When Bi substituting for Sn (Bi_Sn) in Sn3Pd2RuMg3 (space group P-62m) (1 in 9) is calculated with PBEsol, the average DOS within approximately ±0.4 eV of the Fermi level is 0.406 states/eV per atom.
We ran r²SCAN-L on a neutral Y interstitial (Y_i) in CuYSi (space group P63/mmc) (24-atom cell) and found that its average DOS within approximately ±0.4 eV of the Fermi level is 0.464 states/eV per atom.
When a neutral H interstitial in AuZn (space group P213) (32-atom cell) is calculated with HSE06, the average DOS within approximately ±0.4 eV of the Fermi level is 0.176 states/eV per atom.
We ran HSEsol on Sb substituting for Si (site 1 of 2) in Ba2NiSi3 (space group P-62m) (1 in 18) and found that its average DOS within approximately ±0.4 eV of the Fermi level is 0.280 states/eV per atom.
We ran r2SCAN on Pt substituting for Co (site 5 of 8) in Co8NiAg (space group P3m1) (4.17% Pt) and found that its average DOS within approximately ±0.4 eV of the Fermi level is 0.699 states/eV per atom, its spin polarisation near the Fermi level is -62.86 %, its net μ_spin per cell is 44.34 Bohr magnetons and its max. atomic spin moment ms is 1.985 Bohr magnetons.
When a neutral Au vacancy (next to 6 Au and 6 Pt) in Pt4Au5 (space group I4/mmm) (27-atom cell) is calculated with r²SCAN+rVV10+SOC, the average DOS within approximately ±0.4 eV of the Fermi level is 0.754 states/eV per atom.
We ran HSE06 on S substituting for O (S_O) in LaBaO (space group P4/nmm) (1 in 8) and found that its average DOS within approximately ±0.4 eV of the Fermi level is 0.935 states/eV per atom.
We ran MGGAC on Co substituting for Ni (Co_Ni) in NiZr5Sb3 (space group P63/mcm) (25% Co) and found that its average DOS within approximately ±0.4 eV of the Fermi level is 0.636 states/eV per atom.
When neutral O at an interstitial site (O_i) in PtFeSc2 (space group Fm-3m) (32-atom cell) is calculated with HSE06 (remark: doubtful: the cells may be in different spin or electronic states, so their differences needn't come from the stated change), the average DOS within approximately ±0.4 eV of the Fermi level is 0.431 states/eV per atom and the net μ_spin per cell is 5.403 Bohr magnetons.
When Pt2ZrSe4Te2 (space group P3m1) is calculated with r²SCAN+D3(BJ), the average DOS within approximately ±0.4 eV of the Fermi level is 0.216 states/eV per atom.
When Zn substituting for Cu (Zn_Cu) in InCu4Tb (space group F-43m) (1 in 16) is calculated with HSE06, the average DOS within approximately ±0.4 eV of the Fermi level is 0.192 states/eV per atom, the spin polarisation near the Fermi level is 44.35 %, the net μ_spin per cell is 24.68 Bohr magnetons and the max. atomic spin moment ms is 6.093 Bohr magnetons.
When a neutral Al vacancy defect (Vac_Al) (site 2 of 3) in Al4NiPt3Sr2 (space group P-4m2) (30-atom cell) is calculated with HSE06, the average DOS within approximately ±0.4 eV of the Fermi level is 0.391 states/eV per atom.
When Zr5Si2As (space group Fmmm) is calculated with TASK, the average DOS within approximately ±0.4 eV of the Fermi level is 0.720 states/eV per atom.
We ran r2SCAN on Co4Nb2TiGe4 (space group Imm2) and found that its average DOS within approximately ±0.4 eV of the Fermi level is 0.631 states/eV per atom and its enthalpy of mixing ΔH_mix from the Immm end members Ti3Co4Ge4 and Nb3Co4Ge4 is -7.629 meV/atom.
When Pb substituting for In (Pb_In) (6-fold site) in In3Pt2 (space group P-3m1) (1 in 18) is calculated with r2SCAN, the average DOS within approximately ±0.4 eV of the Fermi level is 0.254 states/eV per atom.
We ran r²SCAN+SOC on a neutral Ge vacancy defect (Vac_Ge) (5-fold site) in ordered LaPd2Ge1.5Si0.5 (space group P-4m2) (30-atom cell) and found that its average DOS within approximately ±0.4 eV of the Fermi level is 0.514 states/eV per atom.
We ran PBEsol on Zn substituting for Co (Zn_Co) in NiCoIr2 (space group I4/mmm) (11.1% Zn) and found that its average DOS within approximately ±0.4 eV of the Fermi level is 1.448 states/eV per atom, its spin polarisation near the Fermi level is -1.87 % and its max. atomic spin moment ms is 0.866 Bohr magnetons.
We ran HSE06+D3(BJ) on a neutral Se vacancy (site 5 of 7) in Hf3ZrSe7Te (space group P3m1) (36-atom cell) and found that its average DOS within approximately ±0.4 eV of the Fermi level is 0.249 states/eV per atom.
When Ni substituting for Zn (site 3 of 3) in MgLa2Zn4Si3 (space group P-4m2) (12.5% Ni) is calculated with r2SCAN (remark: doubtful), the average DOS within approximately ±0.4 eV of the Fermi level is 0.239 states/eV per atom.
We ran r2SCAN on a neutral Au vacancy defect (Vac_Au) in InAg2Au (space group P4/mmm) (32-atom cell) and found that its average DOS within approximately ±0.4 eV of the Fermi level is 0.308 states/eV per atom.
We ran HSE06 on neutral Bi on the Pt site (Bi_Pt) (next to 4 Bi and 8 Pt) in BiPt6Mg (space group P4/mmm) (32-atom cell) and found that its average DOS within approximately ±0.4 eV of the Fermi level is 0.466 states/eV per atom.
We ran TM on Cu6AgIr (space group P4/mmm) and found that its average DOS within approximately ±0.4 eV of the Fermi level is 0.615 states/eV per atom.
We ran HSE06 on a neutral Mg vacancy defect (Vac_Mg) (next to 9 Mg and 3 Y) in YMg5 (space group R32) (24-atom cell) and found that its average DOS within approximately ±0.4 eV of the Fermi level is 0.574 states/eV per atom.
We ran PBEsol on Pd substituting for Pt (Pd_Pt) in CuPtRhNb (space group I-4m2) (1 in 8) and found that its average DOS within approximately ±0.4 eV of the Fermi level is 0.435 states/eV per atom.